{"formula": "triclinic C5H4P2O3Te2", "sg": "#2", "xc": "rVV10", "volume [Å³ per atom]": 15}
{"formula": "HfV3SiC2", "sg": "Cmcm", "xc": "DFT-PBEsol", "volume [Å³ per atom]": 12}
{"formula": "trigonal KNiO6I", "sg": "#149", "xc": "DFT (LDA)", "volume [Å³ per atom]": 14}
{"formula": "hexagonal Nb3Zr3VBi2", "sg": "#189", "xc": "DFT-PBEsol", "volume [Å³ per atom]": 20}